## HfNb<sub>4</sub>WC<sub>4</sub> (P-1, triclinic), neutral V<sub>C</sub> center (next to 1 Hf, 3 Nb and 2 W), 30-atom host supercell, chemical potentials taken from the elemental phases
MS0 results
remark: doubtful: it includes the strain energy of another functional's geometry
defect formation enthalpy ΔH<sub>f</sub>: 0.82 eV

## Mg<sub>14</sub>NiSn (Amm2, orthorhombic), neutral V<sub>Mg</sub> center (site 4 of 7), 32-atom host supercell, chemical potentials taken from the elemental phases
WC results
remark: doubtful: it includes the strain energy of another functional's geometry
defect formation enthalpy ΔH<sub>f</sub>: 0.89 eV

## Ir3B2 (Fdd2), neutral Ir-on-B antisite, 30-atom cell, Ir-rich
DFT (PBEsol) results
defect formation enthalpy ΔH<sub>f</sub>: 4.44 eV

## LiTlZnSe2 (C2/m), neutral Tl-on-Zn antisite, 30-atom cell, from the pure elements
DFT (PBEsol) results
remark: doubtful
defect formation enthalpy ΔH<sub>f</sub>: 1.40 eV

## Pt<sub>7</sub>Ni<sub>5</sub> (P2/m, monoclinic), neutral V<sub>Ni</sub> center (next to 5 Ni and 7 Pt), Pt-rich limit, 24-atom supercell
MACE-MPA-0 (machine-learned potential) results
defect formation enthalpy ΔH<sub>f</sub>: 1.19 eV

## spinel CdIn<sub>2</sub>O<sub>4</sub>, neutral Zn<sub>i</sub> center, 28-atom host supercell, chemical potentials taken from the elemental phases
r2SCAN meta-GGA results
remark: doubtful: it includes the strain energy of another functional's geometry
defect formation enthalpy ΔH<sub>f</sub>: 2.89 eV

## Sc<sub>3</sub>In<sub>2</sub>GaN<sub>6</sub> (Amm2, orthorhombic), neutral V<sub>N</sub> center (site 1 of 6), 24-atom host supercell, chemical potentials taken from the elemental phases
DFT (PBEsol) results
defect formation enthalpy ΔH<sub>f</sub>: 2.37 eV

## Ca<sub>4</sub>MgSe<sub>5</sub> (R-3m, rhombohedral), neutral V<sub>Ca</sub> center (site 1 of 2), 30-atom host supercell, chemical potentials taken from the elemental phases
MACE-MPA-0 (machine-learned potential) results
defect formation enthalpy ΔH<sub>f</sub>: 5.37 eV